First-principles data

r2SCAN+rVV10 run on PdSn2 [Fm-3m], neutral O interstitial, 24-atom cell, Pd-rich finished: E_form = -0.5 eV
optPBE-vdW run on Mg3Y3PdCuAl [P3], neutral native Mg interstitial (Mg(i)), 27-atom host supercell, chemical potentials taken from the elemental phases (remark: doubtful: it includes the strain energy of another functional's geometry) finished: E_form = 1.6 eV
DFT-HSE06 run on CrWN2 [Cm], neutral native N interstitial (N(i)), 32-atom host supercell, chemical potentials taken from the elemental phases (remark: doubtful: it includes the strain energy of another functional's geometry) finished: E_form = 4.5 eV
DFT-PBEsol run on Sr2Pt4Zn3In [P-4m2], neutral antisite In on the Sr sublattice (In(Sr)), 30-atom host supercell, chemical potentials taken from the elemental phases finished: E_form = 2.1 eV
DFT-PBEsol run on Ni4AuAl3 [P4/mmm], neutral Au-site vacancy (V(Au)), 32-atom host supercell, chemical potentials taken from the elemental phases finished: E_form = 2.0 eV
SevenNet-l3i5 (machine-learned potential) run on Ta4FeP [P4/mcc], neutral Fe-site vacancy (V(Fe)), 24-atom host supercell, chemical potentials taken from the elemental phases finished: E_form = 2.6 eV
BEEF-vdW run on HfSnO4 [I-4m2], neutral Hf-site vacancy (V(Hf)), 30-atom host supercell, chemical potentials taken from the elemental phases finished: E_form = 17.4 eV
optPBE-vdW run on Rb2CaZn2S4 [C2/m], neutral native Rb interstitial (Rb(i)), 36-atom host supercell, chemical potentials taken from the elemental phases (remark: doubtful: it includes the strain energy of another functional's geometry) finished: E_form = 2.4 eV
optB88-vdW run on Ca3Cu3Zn8 [C2/m], neutral Zn-site vacancy (V(Zn)) (5-fold site), 28-atom host supercell, chemical potentials taken from the elemental phases (remark: doubtful: it includes the strain energy of another functional's geometry) finished: E_form = 1.2 eV
DFT-HSE06 run on HgZn5Se3Te3 [P3m1], neutral native Te interstitial (Te(i)), 36-atom host supercell, chemical potentials taken from the elemental phases finished: E_form = 2.3 eV
DFT-r2SCAN run on Nb3VRu4 [P4/mmm], neutral Nb vacancy (14-fold site), 32-atom cell, from the pure elements finished: E_form = 1.9 eV
DFT-r2SCAN run on Ag2CrGaO4 [C2/m], neutral O-site vacancy (V(O)) (next to 1 Ag and 3 Ga), 32-atom host supercell, chemical potentials taken from the elemental phases finished: E_form = 4.3 eV